| Crystal | Space group | Case | Theory | Shear modulus (Hill average) [GPa] | Young's modulus (Hill average) [GPa] | Elastic constant C11 [GPa] | Elastic constant C12 [GPa] | Elastic constant C13 [GPa] | Elastic constant C33 [GPa] |
|---|---|---|---|---|---|---|---|---|---|
| ScPt3Ge | P4mm | on the lattice of YPt3Ge | MACE-MPA-0 (machine-learned potential) | 26.36 | 73.17 | 157.8 | 67.15 | 88.21 | 185.3 |